DFT results

| compound | symmetry | system | theory | remark | result |
|---|---|---|---|---|---|
| GaAs | F-43m, no. 216 | substitutional Ge on the Ga site at the As core of the Lomer edge dislocation, Burgers vector 1/2⟨110⟩, line along ⟨110⟩, glide plane (001), core structure: 5/7 ring, one defect per 16.0 Å of line | r²SCAN | this method missed its lab check in Si; the clean dislocation would itself be charged; includes the potential of a charged line, which depends on the cell; the crystal between the cell's cores is strongly sheared | dislocation binding energy of the defect with charge +1, positive if attractive 0.03 eV |
| SiC | F-43m, no. 216 | boron on the silicon sublattice at the Si-core 90° Shockley partial dislocation, Burgers vector 1/6⟨112⟩, line along ⟨110⟩, glide plane (111), core structure: glide set, with the double-period reconstruction, one defect per 12.3 Å of line | dielectric-dependent r2SCAN hybrid on r2SCAN geometries | the same calculation in r2SCAN missed its lab check in Si | E_b to the dislocation (E_b > 0 attractive), E_F at midgap, q_core = +1, q_bulk = -1 1.99 eV |